γ′-Ni3Al (Pm-3m) / revPBE+D3 / energy of formation: -0.5 eV/atom; vs experiment: formation enthalpy = -36.6 kcal/mol (L1_2)